Computed values

formula; symmetry; theory; μ_0M_s [T]
MgMn4O8; Imm2; r²SCAN+U; 0.49
K₃NpTi₂O₈; P-3m1, #164; r²SCAN+U; 0.10